First-principles data

formula & space group & functional & highest polar longitudinal frequency [cm-1] \\
\hline
rhombohedral Ca$_2$IP & R$\bar{3}$m & r2SCAN and r2SCAN+rVV10 & 339 \\